At the r2SCAN level, orthorhombic RuAsP (space group Pmn2₁) shows a single-crystal elastic constant C11 of 296 GPa, a single-crystal elastic constant C12 of 44.9 GPa, a single-crystal elastic constant C13 of 118 GPa, a single-crystal elastic constant C22 of 433 GPa, a single-crystal elastic constant C23 of 110 GPa and a single-crystal elastic constant C33 of 367 GPa.

According to r2SCAN, Hf2Ni3Au (space group P4mm) has a single-crystal elastic constant C11 of 223 GPa, a single-crystal elastic constant C12 of 152 GPa, a single-crystal elastic constant C13 of 130 GPa, a single-crystal elastic constant C33 of 287 GPa, a single-crystal elastic constant C44 of 56.4 GPa and a single-crystal elastic constant C66 of 112 GPa.

At the r2SCAN+rVV10 level, monoclinic Sr₃Ga₂Sb₄ (space group C2/c) shows a single-crystal elastic constant C44 of 18.7 GPa, a single-crystal elastic constant C55 of 19.6 GPa, a single-crystal elastic constant C66 of 22.4 GPa, a single-crystal elastic constant C15 of -1.7 GPa, a single-crystal elastic constant C25 of 2.0 GPa and a single-crystal elastic constant C35 of -8.1 GPa.

At the r2SCAN level, hexagonal NbIr₃ (space group P6₃/mmc) shows a single-crystal elastic constant C11 of 622 GPa, a single-crystal elastic constant C12 of 200 GPa, a single-crystal elastic constant C13 of 181 GPa, a single-crystal elastic constant C33 of 681 GPa and a single-crystal elastic constant C44 of 172 GPa.